{"formula": "gaseous CoCp(CO)(thf)", "case": "name: carbonyl(cyclopentadienyl)(tetrahydrofuran)cobalt", "xc": "ωB97M-V//ωB97X-D3(BJ)", "remark": "a ground state's spin is unsure; spin-contaminated", "energy change on structural relaxation of the cation after vertical ionization [eV]": -0.64}
{"formula": "V_As defect in the vicinity of the interface between Al₂O₃ and the In-terminated (001) surface of InAs", "case": "interface 1, upper (001) surface of InAs, cation-terminated, adjoining Al₂O₃: site 2.0 Å within InAs, bonded to 4 In", "xc": "HSE06", "remark": "one site in one model; one charge is only metastable; includes a wider rearrangement of the stack; not converged with the cell's size; this method missed its lab check", "E_t − E_v (-2/-3), InAs [eV]": 1.13, "E_CBM(InAs) − ε(-2/-3) [eV]": -0.88, "-2/-3 trap level above the valence band edge of amorphous Al₂O₃ [eV]": 3.47, "E_C − E_t (-2/-3, a-Al₂O₃) [eV]": 1.96}
{"formula": "a shorted capacitor of polar (Pca21) Hf0.5Zr0.5O2 (001) between Ti-ended TiN(111) electrodes", "case": "8 cation planes thick, ordered alloy, rock-salt TiN strained to fit the film, single domain, polarization counted from cubic fluorite, with Ga in place of all the outermost cations and 1/2 O removed for each outermost cation at its top interface", "xc": "PBEsol on r²SCAN+rVV10 geometries", "remark": "not checked against measurements; an interface reacted; such voltages were far off in lab checks, mostly with the wrong sign", "built-in potential V_bi (n-type Schottky barrier at the top electrode minus that at the bottom, at D = 0) [V]": 1.29}
{"formula": "4H-carborundum", "case": "carbon–aluminum complex (CSi–AlSi), 4H polytype, charge -1, on the Si site with 4 C at 1.88 to 1.89 Å, atom: Al with 4 C at 1.97 to 2.01 Å, part of the defect", "xc": "r²SCAN ΔSCF", "remark": "such values missed their lab check, which had only other elements", "Al 2p core-level shift with respect to Al_Si in the -1 charge state [eV]": 0.01, "initial-state contribution to the Al 2p core-level shift relative to substitutional Al on the Si site in charge state -1 [eV]": 0.03, "final-state relaxation contribution to the Al 2p BE shift (reference: Al on the Si sublattice at charge -1) [eV]": -0.02}
{"formula": "amorphous Ga-Zn oxide (Ga:Zn = 1:1)", "case": "Ga atom (bonded to 4 O; 3.85 Å from the defect) at interstitial H (charge -1; as a hydroxyl; nearest metals Ga at 2.5 Å, Ga at 2.6 Å, Zn at 2.6 Å, Zn at 2.9 Å and Zn at 3.4 Å)", "xc": "LAK on r²SCAN geometries", "remark": "such values missed their lab check; a learned potential made the glass; metals trap two of the electrons; includes a lasting rearrangement of the glass", "C_Q(⁷¹Ga) [MHz]": 12.7}
{"formula": "the reaction SiH3N(CH3)2* → N(CH3)2* + SiH3* on Co/Si-terminated CoSi(100) precovered with 13.7 Si per nm²", "case": "1.17 nm² cell", "xc": "r²SCAN+rVV10//rev-vdW-DF2", "remark": "the same calculation in rev-vdW-DF2 missed its lab check on clean surfaces' barriers; the slab's lower magnetic state isn't used; it binds differently on the clean surface", "change in apparent activation energy relative to the clean surface, both measured from the gas phase [eV]": 0.60}
{"formula": "hafnon (hafnium orthosilicate)", "case": "substitutional vanadium on the hafnium site, charge -2, spin 3/2, about C2v symmetry, nucleus: V with 6 O at 2.12 to 2.22 Å, part of the defect and with the most spin", "xc": "PBEsol on HSE06 geometries", "remark": "transition-metal guests' couplings missed their lab check; the orbital term is left out, and may be large", "A_iso(⁵¹V) [MHz]": -132, "⁵¹V anisotropic hyperfine coupling constant b (A_∥ = A_iso + 2b) [MHz]": -4.94}
{"formula": "hydroxylated (0001) surface of α-Al₂O₃ with a bridging OH density of 15.3 nm⁻²", "case": "C atom (in a molecule with no bond to the surface; bonded to 2 H, N and C; one of 2 alike) of intact adsorbed trimethyl(pyrrolidino)silane, surface coverage 0.73 nm⁻²", "xc": "r²SCAN ΔSCF on r²SCAN+rVV10 geometries", "remark": "its lab check passed, but had no case like this", "C 1s binding energy (referenced to the vacuum level of the adsorbate-free surface, calibrated to one measured line) [eV]": 290.13}
{"formula": "baddeleyite-type hafnium dioxide", "case": "zirconium–tungsten complex (ZrHf–WHf), charge 0, spin 1, about C1 symmetry, nucleus: Zr with 7 O at 2.04 to 2.27 Å, part of the defect, 3.91 Å from the atom with the most spin", "xc": "DD-PBE0 on HSE06 geometries", "remark": "hardly checked against measurements for such a metal; the isotropic part is numerically unsure by about 3 MHz; the isotropic part lacks core polarization", "isotropic component of the ⁹¹Zr hyperfine tensor [MHz]": 1.04}
{"formula": "Si-H bond cleavage of cluster SiH₂(GeH₃)-H (SiGe model) by HF₂⁻(aq) with NH₄⁺(aq)", "case": "associative mechanism, 3 additional explicit waters, preformed etchant complex at 1 mol/L", "xc": "PBE0-D3(BJ)/SMD//B3LYP-D4", "remark": "this method missed its lab check", "ΔG of the reactant complex vs. separated reactants (25 °C) [kJ mol⁻¹]": 27.4, "ΔG‡(TS1) relative to separated reactants (Si–F formation + 2 H transfers, 25 °C) [kJ mol⁻¹]": 70.8, "free energy of the adduct intermediate relative to the isolated reactants at 25 °C [kJ mol⁻¹]": 58.3, "free energy of the second transition state (Si–H bond breaking and hydrogen transfer) with respect to the isolated reactants at 25 °C [kJ mol⁻¹]": 74.4, "Gibbs free energy change from the separated reactants to the product complex at 25 °C [kJ mol⁻¹]": -39.2}
{"formula": "wurtzite gallium(III) nitride", "sg": "#186", "case": "fluorine–zinc complex (Fᵢ–Zn_Ga), charge -1, spin 1/2, about Cs symmetry, nucleus: Ga with 4 N at 1.89 to 1.96 Å, 1.89 Å from the atom with the most spin", "xc": "r²SCAN on HSE06 geometries", "nuclear quadrupole coupling constant (NQCC) of gallium-69 [MHz]": 18.5, "N↑ − N↓ in the atom's Voronoi cell [electrons]": -0.004}
{"formula": "C", "sg": "Fd-3m", "case": "Be on C's site next to interstitial H, net spin 1 μB at charge 0 and 0 μB at charge -1", "xc": "DD-r²SCAN", "ε(0/1-) − E_v [eV]": 0.92, "E_c − ε(0/1-) [eV]": 4.67}